Relaxed structures from a DFT study of W substituting for Si at the (211) twin boundary in C11b MoSi2

They can include metastable forms and reference structures, such as a clean host or a free molecule. Learned potentials proposed many of the starting structures, and made any amorphous part.

A periodic cell (Mo54Si107W), relaxed in r2SCAN with the first 27 atoms held:
162
Lattice="9.3072 3.9741 0 -2.8638 7.9482 0 0 0 25.7905" pbc="T T T"
Si 2.416 1.408 0
Mo 4.375 2.888 0
Si -0.39 4.099 0
Si 6.769 4.099 0
Si 4.564 5.382 0
Mo -0.637 6.862 0
Mo 6.523 6.862 0
Si 1.757 8.073 0
Si 6.712 9.357 0
Si 1.405 5.664 1.226
Si 8.564 5.664 1.226
Si 3.553 9.638 1.226
Mo 1.447 3.079 1.564
Mo 3.594 7.053 1.564
Mo 5.742 11.027 1.564
Si 3.587 4.451 1.991
Si -1.425 8.425 1.991
Si 5.735 8.425 1.991
Si 3.587 4.451 23.8
Si -1.425 8.425 23.8
Si 5.735 8.425 23.8
Mo 1.447 3.079 24.226
Mo 3.594 7.053 24.226
Mo 5.742 11.027 24.226
Si 1.405 5.664 24.564
Si 8.564 5.664 24.564
Si 3.553 9.638 24.564
Si 3.614 1.919 2.441
Si -1.398 5.893 2.441
Si 5.761 5.894 2.442
Mo 5.718 3.32 2.946
Mo 0.706 7.295 2.945
Mo 7.865 7.294 2.945
Si 0.691 4.713 3.42
Si 7.85 4.713 3.421
Si 2.839 8.686 3.421
Si 0.722 2.185 3.842
Si 2.871 6.158 3.842
Si 5.018 10.133 3.842
Mo 2.863 3.58 4.33
Mo -2.147 7.554 4.332
Mo 5.01 7.554 4.331
Si 5.004 4.99 4.824
Si -0.006 8.964 4.823
Si 7.153 8.963 4.824
Si 5.018 2.451 5.248
Si 0.008 6.425 5.247
Si 7.165 6.425 5.249
Mo -0.001 3.847 5.749
Mo 7.161 3.846 5.753
Mo 2.148 7.818 5.753
Si -0.003 1.267 6.207
Si 2.145 5.24 6.21
Si 4.293 9.214 6.209
Si 2.146 2.712 6.678
Si 4.295 6.681 6.677
Si 6.444 10.654 6.67
Mo 4.293 4.101 7.145
Mo -0.715 8.081 7.149
Mo 6.436 8.077 7.145
Si -0.718 5.492 7.636
Si 6.43 5.496 7.638
Si 1.428 9.467 7.623
Si -0.713 2.959 8.063
Si 6.443 2.958 8.064
Si 1.434 6.927 8.075
Mo 1.435 4.36 8.559
Mo 8.588 4.37 8.563
Mo 3.57 8.342 8.568
Si 1.421 1.792 9.028
Si 3.565 5.753 9.047
Si 5.713 9.739 9.032
Si -1.417 7.198 9.443
Si 3.601 3.219 9.459
Si 5.743 7.208 9.475
Mo -1.425 4.631 9.936
Mo 5.724 4.625 9.949
Mo 0.712 8.57 9.988
Si 7.811 6.038 10.434
Si 2.833 10 10.448
Si 0.671 6.051 10.503
Si 0.701 3.492 10.882
Si 7.855 3.499 10.884
Si 2.88 7.451 10.889
Mo 0.662 0.906 11.332
Mo 2.849 4.836 11.329
Mo 5.014 8.857 11.324
Si -2.121 6.268 11.64
Si 2.877 2.28 11.667
Si 5.032 6.259 11.692
Si -0.304 2.598 12.895
Si 4.693 3.827 12.896
Mo -0.087 5.09 12.895
Mo 7.086 5.063 12.895
Si 1.935 6.511 12.895
Si 6.826 7.84 12.895
W -0.304 7.867 12.895
Mo 2.103 9.026 12.895
Si 4.044 10.528 12.895
Si 2.877 2.281 14.123
Si -2.121 6.269 14.149
Si 5.031 6.258 14.098
Mo 0.661 0.906 14.457
Mo 2.848 4.836 14.461
Mo 5.014 8.857 14.465
Si 0.7 3.492 14.908
Si 7.854 3.499 14.906
Si 2.879 7.451 14.901
Si 0.67 6.051 15.287
Si 2.832 10 15.342
Si 7.81 6.038 15.356
Mo 5.723 4.624 15.841
Mo 0.712 8.571 15.801
Mo -1.426 4.631 15.853
Si 3.601 3.219 16.331
Si -1.418 7.198 16.347
Si 5.743 7.208 16.315
Si 3.565 5.753 16.744
Si 1.42 1.792 16.762
Si 5.713 9.739 16.758
Mo 1.434 4.36 17.231
Mo 8.587 4.37 17.227
Mo 3.569 8.342 17.222
Si -0.714 2.959 17.727
Si 6.443 2.958 17.726
Si 1.434 6.927 17.715
Si -0.718 5.492 18.154
Si 6.429 5.496 18.152
Si 1.428 9.467 18.167
Mo 4.293 4.101 18.645
Mo -0.715 8.081 18.641
Mo 6.436 8.077 18.645
Si 2.146 2.712 19.112
Si 4.295 6.681 19.113
Si 6.444 10.654 19.12
Si -0.003 1.267 19.583
Si 2.145 5.24 19.58
Si 4.293 9.214 19.581
Mo -0.001 3.847 20.041
Mo 7.162 3.846 20.037
Mo 2.148 7.818 20.037
Si 5.018 2.452 20.541
Si 0.008 6.425 20.544
Si 7.165 6.426 20.541
Si 5.004 4.99 20.966
Si -0.006 8.964 20.967
Si 7.153 8.963 20.966
Mo 2.863 3.58 21.46
Mo -2.147 7.555 21.458
Mo 5.011 7.554 21.46
Si 0.723 2.185 21.948
Si 2.871 6.158 21.948
Si 5.018 10.133 21.948
Si 0.691 4.713 22.37
Si 7.85 4.713 22.369
Si 2.839 8.686 22.369
Mo 5.718 3.32 22.844
Mo 0.707 7.295 22.846
Mo 7.866 7.294 22.846
Si 3.614 1.919 23.349
Si -1.398 5.894 23.349
Si 5.761 5.894 23.348

A periodic cell (Mo54Si107W), relaxed in r2SCAN with the first 27 atoms held:
162
Lattice="9.3072 3.9741 0 -2.8638 7.9482 0 0 0 25.7905" pbc="T T T"
Si 2.416 1.408 0
Mo 4.375 2.888 0
Si -0.39 4.099 0
Si 6.769 4.099 0
Si 4.564 5.382 0
Mo -0.637 6.862 0
Mo 6.523 6.862 0
Si 1.757 8.073 0
Si 6.712 9.357 0
Si 1.405 5.664 1.226
Si 8.564 5.664 1.226
Si 3.553 9.638 1.226
Mo 1.447 3.079 1.564
Mo 3.594 7.053 1.564
Mo 5.742 11.027 1.564
Si 3.587 4.451 1.991
Si -1.425 8.425 1.991
Si 5.735 8.425 1.991
Si 3.587 4.451 23.8
Si -1.425 8.425 23.8
Si 5.735 8.425 23.8
Mo 1.447 3.079 24.226
Mo 3.594 7.053 24.226
Mo 5.742 11.027 24.226
Si 1.405 5.664 24.564
Si 8.564 5.664 24.564
Si 3.553 9.638 24.564
Si 3.623 1.918 2.436
Si -1.391 5.892 2.44
Si 5.771 5.893 2.436
Mo 5.73 3.322 2.94
Mo 0.717 7.294 2.94
Mo 7.876 7.295 2.942
Si 0.702 4.71 3.42
Si 7.863 4.712 3.422
Si 2.852 8.685 3.417
Si 0.735 2.181 3.843
Si 2.885 6.156 3.84
Si 5.033 10.131 3.843
Mo 2.881 3.575 4.322
Mo -2.133 7.549 4.325
Mo 5.029 7.551 4.326
Si 5.028 4.99 4.815
Si 0.012 8.958 4.819
Si 7.171 8.96 4.826
Si 5.043 2.448 5.24
Si 0.026 6.419 5.245
Si 7.187 6.423 5.251
Mo 0.025 3.839 5.747
Mo 2.176 7.813 5.738
Mo 7.187 3.842 5.75
Si 0.023 1.26 6.212
Si 2.172 5.231 6.198
Si 4.322 9.208 6.209
Si 2.177 2.699 6.665
Si 4.326 6.677 6.675
Si 6.472 10.651 6.681
Mo 4.327 4.101 7.123
Mo -0.693 8.067 7.13
Mo 6.471 8.071 7.144
Si -0.696 5.487 7.638
Si 6.468 5.492 7.645
Si 1.467 9.46 7.607
Si 1.478 6.906 8.036
Si 6.487 2.95 8.062
Si -0.681 2.952 8.069
Mo 1.472 4.355 8.549
Mo 8.631 4.364 8.576
Mo 3.622 8.33 8.558
Si 1.466 1.775 9.029
Si 3.609 5.755 9.049
Si 5.753 9.73 9.053
Si 3.662 3.245 9.399
Si -1.367 7.197 9.475
Si 5.787 7.199 9.481
Mo -1.385 4.623 9.949
Mo 5.773 4.617 9.942
Mo 0.786 8.56 9.86
Si 0.739 6.014 10.428
Si 2.872 9.986 10.445
Si 7.869 6.015 10.467
Si 0.716 3.49 10.885
Si 7.921 3.496 10.919
Si 2.897 7.454 10.901
Mo 2.871 4.832 11.345
Mo 5.03 8.832 11.332
Mo 0.769 0.888 11.361
Si 3.001 2.247 11.435
Si 5.051 6.231 11.679
Si -2.067 6.258 11.687
Si -0.247 2.567 12.912
Mo -0.07 5.049 12.91
Mo 7.077 5.054 12.922
Si 1.892 6.541 12.878
Si 6.829 7.812 12.939
Mo 2.089 9.023 12.905
Si 4.052 10.501 12.885
Si -0.309 7.789 12.984
Si 4.725 3.824 13.092
W 2.532 2.385 13.665
Si -2.176 6.238 14.141
Si 4.995 6.285 14.126
Mo 0.623 0.844 14.525
Mo 2.79 4.913 14.512
Mo 4.968 8.839 14.482
Si 7.805 3.468 14.927
Si 2.816 7.494 14.896
Si 0.635 3.52 15.014
Si 2.762 10.01 15.314
Si 7.79 6.022 15.361
Si 0.646 6.062 15.367
Mo 5.686 4.626 15.83
Mo 0.661 8.633 15.812
Mo -1.454 4.621 15.863
Si 3.52 3.212 16.245
Si 5.711 7.208 16.333
Si -1.455 7.196 16.35
Si 1.401 1.789 16.768
Si 3.536 5.762 16.785
Si 5.677 9.735 16.764
Mo 3.541 8.344 17.236
Mo 1.389 4.381 17.271
Mo 8.544 4.365 17.251
Si 6.403 2.958 17.725
Si 1.398 6.952 17.721
Si -0.745 2.95 17.75
Si 1.385 9.481 18.135
Si -0.753 5.498 18.174
Si 6.4 5.495 18.164
Mo 4.263 4.104 18.646
Mo -0.749 8.079 18.656
Mo 6.411 8.078 18.657
Si 2.124 2.711 19.121
Si 4.266 6.687 19.117
Si 6.416 10.655 19.124
Si -0.027 1.267 19.595
Si 2.121 5.248 19.592
Si 4.265 9.218 19.582
Mo 7.137 3.845 20.048
Mo 2.124 7.825 20.047
Mo -0.022 3.845 20.057
Si 4.997 2.451 20.541
Si -0.011 6.428 20.549
Si 7.145 6.425 20.548
Si 4.984 4.99 20.96
Si -0.022 8.967 20.969
Si 7.135 8.965 20.971
Mo 2.85 3.582 21.466
Mo -2.162 7.555 21.466
Mo 4.997 7.555 21.465
Si 2.859 6.162 21.949
Si 5.005 10.133 21.949
Si 0.711 2.186 21.952
Si 0.681 4.714 22.374
Si 7.839 4.713 22.372
Si 2.828 8.689 22.37
Mo 5.709 3.321 22.849
Mo 0.698 7.296 22.852
Mo 7.857 7.294 22.852
Si 3.608 1.92 23.348
Si -1.404 5.894 23.35
Si 5.754 5.893 23.346

A periodic cell (Mo54Si107W), relaxed in r2SCAN with the first 27 atoms held:
162
Lattice="9.3072 3.9741 0 -2.8638 7.9482 0 0 0 25.7905" pbc="T T T"
Si 2.416 1.408 0
Mo 4.375 2.888 0
Si -0.39 4.099 0
Si 6.769 4.099 0
Si 4.564 5.382 0
Mo -0.637 6.862 0
Mo 6.523 6.862 0
Si 1.757 8.073 0
Si 6.712 9.357 0
Si 1.405 5.664 1.226
Si 8.564 5.664 1.226
Si 3.553 9.638 1.226
Mo 1.447 3.079 1.564
Mo 3.594 7.053 1.564
Mo 5.742 11.027 1.564
Si 3.587 4.451 1.991
Si -1.425 8.425 1.991
Si 5.735 8.425 1.991
Si 3.587 4.451 23.8
Si -1.425 8.425 23.8
Si 5.735 8.425 23.8
Mo 1.447 3.079 24.226
Mo 3.594 7.053 24.226
Mo 5.742 11.027 24.226
Si 1.405 5.664 24.564
Si 8.564 5.664 24.564
Si 3.553 9.638 24.564
Si 3.621 1.927 2.436
Si -1.392 5.899 2.439
Si 5.768 5.9 2.438
Mo 5.729 3.332 2.935
Mo 0.715 7.304 2.936
Mo 7.875 7.305 2.939
Si 0.7 4.724 3.421
Si 7.86 4.724 3.42
Si 2.848 8.696 3.42
Si 0.733 2.197 3.843
Si 2.882 6.167 3.839
Si 5.03 10.144 3.84
Mo 2.875 3.597 4.322
Mo -2.137 7.567 4.32
Mo 5.026 7.567 4.325
Si 5.02 5.008 4.818
Si 0.008 8.986 4.808
Si 7.168 8.979 4.821
Si 5.037 2.473 5.235
Si 0.023 6.445 5.244
Si 7.184 6.443 5.249
Mo 0.016 3.865 5.746
Mo 7.18 3.867 5.744
Mo 2.166 7.837 5.737
Si 0.015 1.29 6.207
Si 2.162 5.267 6.212
Si 4.315 9.234 6.199
Si 2.159 2.746 6.682
Si 4.315 6.703 6.672
Si 6.462 10.674 6.665
Mo 4.316 4.128 7.131
Mo -0.7 8.113 7.109
Mo 6.464 8.098 7.143
Si -0.687 5.519 7.628
Si 6.459 5.52 7.635
Si 1.464 9.501 7.561
Si -0.69 2.99 8.081
Si 6.477 2.985 8.059
Si 1.437 6.941 8.111
Mo 3.606 8.371 8.536
Mo 1.447 4.415 8.567
Mo 8.629 4.386 8.565
Si 1.445 1.843 9.045
Si 3.59 5.785 9.03
Si 5.731 9.752 9.046
Si -1.41 7.235 9.367
Si 3.637 3.279 9.455
Si 5.774 7.217 9.476
Mo -1.415 4.649 9.949
Mo 5.772 4.644 9.941
Mo 0.767 8.674 9.854
Si 2.868 10.025 10.421
Si 7.885 6.031 10.456
Si 2.88 7.455 10.833
Si 7.904 3.496 10.912
Si 0.736 3.578 10.903
W 0.448 6.383 10.96
Mo 0.764 0.901 11.34
Mo 2.899 4.87 11.323
Mo 4.996 8.829 11.32
Si 2.939 2.309 11.654
Si -2.123 6.258 11.744
Si 5.063 6.257 11.676
Si -0.263 2.515 12.902
Si 4.686 3.824 12.914
Mo 7.076 5.027 12.912
Si 1.979 6.471 12.948
Mo 2.053 8.976 12.882
Si 4.009 10.484 12.885
Si 6.819 7.761 12.967
Mo -0.095 4.968 13.058
Si -0.303 7.77 13.188
Si 2.846 2.253 14.108
Si -2.194 6.208 14.116
Si 5.005 6.214 14.122
Mo 0.668 0.851 14.505
Mo 2.823 4.807 14.495
Mo 4.946 8.803 14.474
Si 7.837 3.454 14.903
Si 2.842 7.43 14.936
Si 0.68 3.422 14.951
Si 2.797 9.965 15.337
Si 0.653 5.984 15.366
Si 7.805 5.993 15.354
Mo 0.691 8.546 15.82
Mo -1.462 4.59 15.87
Mo 5.704 4.587 15.85
Si 3.578 3.181 16.338
Si -1.453 7.158 16.345
Si 5.719 7.172 16.331
Si 1.398 1.746 16.772
Si 3.547 5.721 16.765
Si 5.687 9.702 16.758
Mo 8.561 4.334 17.247
Mo 3.548 8.31 17.244
Mo 1.411 4.328 17.252
Si -0.738 2.926 17.738
Si 6.424 2.927 17.734
Si 1.412 6.9 17.736
Si -0.746 5.464 18.169
Si 6.412 5.467 18.16
Si 1.405 9.438 18.168
Mo 4.272 4.074 18.656
Mo -0.734 8.05 18.656
Mo 6.417 8.049 18.659
Si 2.13 2.681 19.126
Si 4.277 6.657 19.123
Si 6.423 10.63 19.122
Si -0.021 1.242 19.588
Si 2.13 5.217 19.592
Si 4.276 9.193 19.589
Mo 7.144 3.824 20.05
Mo 2.133 7.797 20.049
Mo -0.014 3.824 20.051
Si 5.005 2.432 20.548
Si 7.152 6.406 20.547
Si -0.007 6.405 20.55
Si 4.993 4.974 20.971
Si -0.018 8.947 20.972
Si 7.14 8.947 20.971
Mo 2.854 3.565 21.467
Mo -2.157 7.539 21.465
Mo 5.001 7.539 21.467
Si 0.714 2.172 21.952
Si 2.862 6.147 21.953
Si 5.01 10.121 21.951
Si 0.684 4.703 22.374
Si 7.843 4.703 22.372
Si 2.831 8.677 22.373
Mo 5.711 3.312 22.849
Mo 0.7 7.286 22.85
Mo 7.859 7.286 22.849
Si 3.61 1.912 23.353
Si -1.402 5.887 23.352
Si 5.758 5.886 23.352

A periodic cell (Mo54Si107W), relaxed in r2SCAN with the first 27 atoms held:
162
Lattice="9.3072 3.9741 0 -2.8638 7.9482 0 0 0 25.7905" pbc="T T T"
Si 2.416 1.408 0
Mo 4.375 2.888 0
Si -0.39 4.099 0
Si 6.769 4.099 0
Si 4.564 5.382 0
Mo -0.637 6.862 0
Mo 6.523 6.862 0
Si 1.757 8.073 0
Si 6.712 9.357 0
Si 1.405 5.664 1.226
Si 8.564 5.664 1.226
Si 3.553 9.638 1.226
Mo 1.447 3.079 1.564
Mo 3.594 7.053 1.564
Mo 5.742 11.027 1.564
Si 3.587 4.451 1.991
Si -1.425 8.425 1.991
Si 5.735 8.425 1.991
Si 3.587 4.451 23.8
Si -1.425 8.425 23.8
Si 5.735 8.425 23.8
Mo 1.447 3.079 24.226
Mo 3.594 7.053 24.226
Mo 5.742 11.027 24.226
Si 1.405 5.664 24.564
Si 8.564 5.664 24.564
Si 3.553 9.638 24.564
Si 3.617 1.919 2.438
Si -1.393 5.894 2.438
Si 5.769 5.893 2.432
Mo 5.725 3.321 2.941
Mo 0.713 7.295 2.946
Mo 7.873 7.297 2.944
Si 0.697 4.713 3.421
Si 7.859 4.715 3.418
Si 2.845 8.685 3.417
Si 0.732 2.186 3.844
Si 2.879 6.158 3.84
Si 5.03 10.135 3.835
Mo 2.873 3.579 4.33
Mo -2.136 7.555 4.333
Mo 5.024 7.554 4.321
Si 5.02 4.987 4.815
Si 0.005 8.963 4.827
Si 7.167 8.965 4.824
Si 5.033 2.449 5.236
Si 7.181 6.428 5.246
Si 0.019 6.426 5.25
Mo 7.177 3.849 5.741
Mo 2.164 7.817 5.749
Mo 0.015 3.848 5.753
Si 0.014 1.268 6.213
Si 2.157 5.239 6.207
Si 4.322 9.219 6.172
Si 4.322 6.68 6.649
Si 2.162 2.708 6.681
Si 6.465 10.66 6.677
Mo 4.31 4.1 7.136
Mo 6.46 8.076 7.144
Mo -0.697 8.078 7.156
Si -0.707 5.497 7.648
Si 6.464 5.496 7.634
Si 1.442 9.478 7.615
Si 6.477 2.96 8.048
Si -0.694 2.96 8.07
Si 1.46 6.922 8.086
Mo 3.624 8.359 8.494
Mo 1.447 4.359 8.57
Mo 8.616 4.369 8.566
Si 1.426 1.798 9.046
Si 3.643 5.697 8.974
Si 5.755 9.743 9.04
Si 3.623 3.217 9.488
Si -1.394 7.207 9.479
Si 5.769 7.197 9.484
Mo 5.782 4.604 9.929
Mo 0.746 8.618 9.943
Mo -1.401 4.634 9.959
Si 0.668 5.998 10.517
Si 7.868 6.028 10.456
Si 2.85 10.017 10.473
W 2.898 7.393 10.793
Si 0.733 3.482 10.925
Si 7.9 3.494 10.912
Mo 0.723 0.887 11.334
Mo 4.997 8.829 11.345
Mo 2.896 4.846 11.367
Si 2.903 2.265 11.707
Si 5.101 6.219 11.69
Si -2.084 6.274 11.705
Si -0.282 2.555 12.897
Mo -0.097 5.028 12.94
Mo 7.059 5.06 12.91
Si 1.822 6.545 12.896
Mo 2.075 9.024 12.913
Si 4.021 10.527 12.9
Si 4.686 3.83 13.018
Si -0.36 7.815 13.02
Si 6.83 7.813 12.985
Si 2.831 2.288 14.125
Si -2.188 6.258 14.114
Si 4.974 6.254 14.145
Mo 0.656 0.89 14.484
Mo 2.801 4.859 14.478
Mo 4.948 8.844 14.481
Si 0.666 3.483 14.913
Si 7.837 3.492 14.912
Si 2.817 7.459 14.904
Si 0.644 6.02 15.359
Si 7.804 6.026 15.359
Si 2.798 9.997 15.368
Mo -1.468 4.622 15.843
Mo 5.7 4.62 15.845
Mo 0.687 8.596 15.845
Si 3.565 3.227 16.331
Si -1.448 7.199 16.33
Si 5.714 7.203 16.335
Si 1.393 1.784 16.759
Si 3.54 5.755 16.76
Si 5.687 9.732 16.757
Mo 1.399 4.364 17.242
Mo 8.558 4.364 17.242
Mo 3.547 8.334 17.239
Si -0.74 2.955 17.733
Si 6.421 2.954 17.736
Si 1.407 6.928 17.734
Si -0.751 5.491 18.16
Si 6.41 5.492 18.162
Si 1.398 9.465 18.161
Mo 4.269 4.099 18.653
Mo -0.742 8.073 18.653
Mo 6.416 8.073 18.654
Si 2.126 2.704 19.121
Si 4.274 6.678 19.121
Si 6.422 10.653 19.12
Si -0.023 1.264 19.586
Si 2.125 5.238 19.587
Si 4.273 9.211 19.586
Mo -0.018 3.843 20.047
Mo 7.142 3.842 20.048
Mo 2.131 7.816 20.047
Si 5.003 2.448 20.546
Si -0.009 6.423 20.545
Si 7.151 6.423 20.546
Si 4.991 4.988 20.97
Si -0.021 8.962 20.969
Si 7.139 8.962 20.969
Mo 2.852 3.578 21.464
Mo -2.16 7.552 21.464
Mo 5 7.552 21.465
Si 2.86 6.157 21.95
Si 0.713 2.183 21.95
Si 5.008 10.131 21.95
Si 0.682 4.712 22.372
Si 7.842 4.712 22.372
Si 2.83 8.686 22.372
Mo 5.711 3.319 22.849
Mo 0.699 7.293 22.849
Mo 7.859 7.293 22.849
Si 3.608 1.918 23.349
Si -1.403 5.892 23.349
Si 5.756 5.892 23.349

A periodic cell (Mo54Si107W), relaxed in r2SCAN with the first 27 atoms held:
162
Lattice="9.3072 3.9741 0 -2.8638 7.9482 0 0 0 25.7905" pbc="T T T"
Si 2.416 1.408 0
Mo 4.375 2.888 0
Si -0.39 4.099 0
Si 6.769 4.099 0
Si 4.564 5.382 0
Mo -0.637 6.862 0
Mo 6.523 6.862 0
Si 1.757 8.073 0
Si 6.712 9.357 0
Si 1.405 5.664 1.226
Si 8.564 5.664 1.226
Si 3.553 9.638 1.226
Mo 1.447 3.079 1.564
Mo 3.594 7.053 1.564
Mo 5.742 11.027 1.564
Si 3.587 4.451 1.991
Si -1.425 8.425 1.991
Si 5.735 8.425 1.991
Si 3.587 4.451 23.8
Si -1.425 8.425 23.8
Si 5.735 8.425 23.8
Mo 1.447 3.079 24.226
Mo 3.594 7.053 24.226
Mo 5.742 11.027 24.226
Si 1.405 5.664 24.564
Si 8.564 5.664 24.564
Si 3.553 9.638 24.564
Si 3.613 1.919 2.447
Si -1.397 5.893 2.444
Si 5.76 5.893 2.446
Mo 5.717 3.319 2.946
Mo 0.707 7.294 2.946
Mo 7.867 7.295 2.945
Si 0.693 4.713 3.424
Si 7.851 4.712 3.423
Si 2.839 8.686 3.427
Si 0.725 2.184 3.845
Si 2.871 6.158 3.849
Si 5.018 10.131 3.846
Mo 2.863 3.578 4.333
Mo -2.146 7.553 4.331
Mo 5.011 7.552 4.332
Si 5.004 4.987 4.832
Si -0.004 8.963 4.832
Si 7.154 8.962 4.827
Si 5.016 2.448 5.26
Si 0.01 6.425 5.254
Si 7.167 6.423 5.251
Mo 7.16 3.842 5.747
Mo 0.003 3.845 5.752
Mo 2.149 7.817 5.759
Si 0 1.265 6.21
Si 2.146 5.241 6.224
Si 4.292 9.21 6.216
Si 2.15 2.706 6.684
Si 4.293 6.678 6.686
Si 6.446 10.654 6.675
Mo 6.438 8.074 7.141
Mo 4.29 4.098 7.15
Mo -0.712 8.075 7.153
Si -0.719 5.492 7.639
Si 6.434 5.495 7.633
Si 1.424 9.463 7.667
Si -0.708 2.955 8.067
Si 6.445 2.953 8.065
Si 1.435 6.928 8.099
Mo 8.589 4.365 8.544
Mo 1.433 4.365 8.573
Mo 3.575 8.336 8.581
Si 1.434 1.785 9.047
Si 5.726 9.735 9.031
Si 3.562 5.758 9.065
Si 3.596 3.234 9.498
Si -1.404 7.2 9.467
Si 5.746 7.202 9.466
Mo -1.427 4.621 9.936
Mo 5.737 4.625 9.934
Mo 0.719 8.58 10.006
Si 7.822 6.031 10.429
Si 0.673 5.991 10.502
Si 2.837 10.012 10.457
Si 0.693 3.472 10.9
Si 7.863 3.498 10.857
Si 2.924 7.46 10.942
Mo 0.651 0.898 11.296
Mo 5.014 8.849 11.321
Mo 2.879 4.855 11.378
Si -2.174 6.231 11.643
Si 2.902 2.304 11.701
Si 5.05 6.232 11.674
Si -0.297 2.521 12.895
Si 4.717 3.836 12.896
Mo -0.244 4.943 12.896
Mo 7.073 5.052 12.895
W 1.42 6.764 12.894
Si 6.762 7.759 12.896
Si -0.646 7.891 12.895
Mo 2.231 9.133 12.896
Si 4.157 10.551 12.895
Si 2.901 2.305 14.091
Si -2.175 6.231 14.148
Si 5.048 6.232 14.115
Mo 2.877 4.856 14.413
Mo 0.65 0.898 14.495
Mo 5.013 8.849 14.47
Si 2.922 7.461 14.847
Si 0.692 3.472 14.892
Si 7.862 3.498 14.934
Si 0.671 5.992 15.287
Si 2.836 10.012 15.334
Si 7.821 6.031 15.361
Mo 0.719 8.581 15.785
Mo -1.427 4.621 15.854
Mo 5.736 4.625 15.856
Si 3.596 3.234 16.293
Si -1.404 7.201 16.324
Si 5.745 7.202 16.324
Si 1.434 1.785 16.744
Si 3.561 5.758 16.726
Si 5.726 9.735 16.76
Mo 1.432 4.366 17.217
Mo 8.589 4.365 17.246
Mo 3.574 8.336 17.21
Si -0.708 2.956 17.724
Si 6.444 2.953 17.726
Si 1.435 6.929 17.692
Si 1.424 9.463 18.124
Si -0.719 5.492 18.151
Si 6.434 5.495 18.157
Mo 4.29 4.098 18.64
Mo -0.712 8.076 18.638
Mo 6.438 8.074 18.649
Si 2.15 2.707 19.106
Si 4.293 6.678 19.105
Si 6.446 10.654 19.115
Si 0 1.265 19.581
Si 2.146 5.241 19.567
Si 4.292 9.21 19.574
Mo 0.003 3.845 20.038
Mo 7.16 3.842 20.043
Mo 2.149 7.818 20.031
Si 5.017 2.449 20.531
Si 0.011 6.425 20.536
Si 7.167 6.423 20.539
Si 5.004 4.988 20.958
Si -0.004 8.963 20.959
Si 7.154 8.963 20.964
Mo 2.864 3.579 21.457
Mo -2.145 7.553 21.459
Mo 5.012 7.552 21.459
Si 0.725 2.184 21.945
Si 2.871 6.159 21.941
Si 5.018 10.131 21.944
Si 0.693 4.713 22.366
Si 7.851 4.712 22.367
Si 2.839 8.687 22.363
Mo 5.718 3.319 22.844
Mo 0.708 7.294 22.844
Mo 7.867 7.295 22.846
Si 3.614 1.919 23.343
Si -1.397 5.893 23.346
Si 5.761 5.893 23.344
